a-Al$_{2}$O$_{3}$ with a surface OH coverage of 7.2 per nm², reaction APTES → C9H22NO3Si* + H* (by N-H scission; APTES = (3-aminopropyl)triethoxysilane), in-plane cell area 1.11 nm², pressure of the gas 10 Pa by transition-state theory on ωB97M-V//r2SCAN+rVV10 (remark: r2SCAN+rVV10 missed its lab check on sticking probabilities; crowded by its periodic images; one patch of a glass that a learned potential made; the product can fall back, so it assumes a further step that takes 1 s; the slab has a lower form; with estimated vibrations) -> log10(net TOF / s⁻¹) at 150 °C, without competing reactions -15.4, log10(net TOF / s⁻¹) at 250 °C, without competing reactions -12.7, log10(net TOF / s⁻¹) at 350 °C, without competing reactions -10.8, log10(net TOF / s⁻¹) at 450 °C, without competing reactions -10.9
a-SiO$_{2}$ with a surface OH coverage of 4.1 per nm², reaction O-H* + RuO4 → O-RuO3(OH)* at a full inhibitor layer of (dimethylamino)trimethylsilane (bound by SiMe3(NMe2) + H* → SiC3H9* + C2H7N; 2.8 per nm²), less one molecule per cell,, in-plane cell area 1.45 nm², pressure of the gas 10 Pa by transition-state theory on rev-vdW-DF2//r2SCAN+rVV10 (remark: not checked against measurements; one patch of a glass that a learned potential made; the product can fall back, so it assumes a further step that takes 1 s; the slab has a lower form; with estimated vibrations) -> log10(net TOF / s⁻¹) at 150 °C, without competing reactions -22.0, log10(net TOF / s⁻¹) at 250 °C, without competing reactions -20.2, log10(net TOF / s⁻¹) at 350 °C, without competing reactions -18.9
bare W(110), reaction MoOF4 → MoF4* + O* at a full inhibitor layer of aniline (bound by aniline → C6H6N* + ½ H2; 2.0 per nm²), 1.48 nm² cell, gas at 10 Pa by transition-state theory on r2SCAN+rVV10 (remark: not checked against measurements; with estimated vibrations) -> log10(net TOF / s⁻¹) at 250 °C, without competing reactions 4.2, log10(net TOF / s⁻¹) at 400 °C, without competing reactions 4.1, log10(net TOF / s⁻¹) at 550 °C, without competing reactions 4.0
a-HfO$_{2}$ with a surface OH coverage of 6.7 per nm², reaction O-H* + HfCl4 → O-HfCl3* + HCl at a full inhibitor layer of acetylacetone (enol) (bound by Hacac + OH* → C5H7O2* + H2O; 3.3 per nm²), in-plane cell area 1.19 nm², pressure of the gas 10 Pa by transition-state theory on ωB97M-V//r2SCAN+rVV10 (remark: not checked against measurements; from a constrained structure, not a true saddle; one patch of a glass that a learned potential made; the top may be a constrained point on the way into the layer; with estimated vibrations) -> log10(net TOF / s⁻¹) at 150 °C, without competing reactions -0.5, log10(net TOF / s⁻¹) at 250 °C, without competing reactions -0.7, log10(net TOF / s⁻¹) at 350 °C, without competing reactions -0.9
amorphous Si3N4 with 4.3 NH2 and 4.3 NH per nm², reaction [C2H3O2]* + Hf(OiPr)4 → OiPr* + [C2H3O2]Hf(OiPr)3 (Hf(OiPr)4 = tetraisopropoxohafnium) at a full inhibitor layer of acetic acid (bound by AcOH + NH2* → C2H3O2* + NH3; 4.3 per nm²), 1.16 nm² cell, gas at 10 Pa by transition-state theory on ωB97M-V//r2SCAN+rVV10 (remark: not checked against measurements; crowded by its periodic images; its edge-sharing tetrahedra may be unusually reactive; one patch of a glass that a learned potential made; the slab has a lower form; with estimated vibrations) -> log10(net TOF / s⁻¹) at 150 °C, without competing reactions -18.7, log10(net TOF / s⁻¹) at 250 °C, without competing reactions -16.4, log10(net TOF / s⁻¹) at 350 °C, without competing reactions -14.9
bare Ru(0001) surface, reaction [C4H9S]* + AlMe3 → Me* + [C4H9S]AlMe2 (AlMe3 = trimethylaluminium) at a full inhibitor layer of butanethiol (bound by BuSH → C4H9S* + ½ H2; 5.7 per nm²), in-plane cell area 1.57 nm², pressure of the gas 10 Pa by transition-state theory on rev-vdW-DF2//r2SCAN+rVV10 (remark: not checked against measurements; from a constrained structure, not a true saddle; the top may be a constrained point on the way into the layer; with estimated vibrations) -> log10(net TOF / s⁻¹) at 150 °C, without competing reactions -22.0, log10(net TOF / s⁻¹) at 250 °C, without competing reactions -17.8, log10(net TOF / s⁻¹) at 350 °C, without competing reactions -14.9
bare Mo(110) surface, reaction MoO2Cl2 → MoO2Cl* + Cl* at a full inhibitor layer of HCOOH (bound by HCOOH → CHO2* + ½ H2; 7.2 per nm²), less one molecule per cell,, in-plane cell area 1.54 nm², pressure of the gas 10 Pa by transition-state theory on rev-vdW-DF2//r2SCAN+rVV10 (remark: not checked against measurements; the product can fall back, so it assumes a further step that takes 1 s; with estimated vibrations) -> log10(net TOF / s⁻¹) at 250 °C, without competing reactions -6.8, log10(net TOF / s⁻¹) at 400 °C, without competing reactions -7.4, log10(net TOF / s⁻¹) at 550 °C, without competing reactions -8.6